First-principles data

rSCAN predicts that KRbAl2S4 [Pm, No. 6] (remark: doubtful: it includes the strain energy of another functional's geometry) has an energy of mixing from RbAlS2 and KAlS2 in the Ama2 structure of 0.495 meV/atom.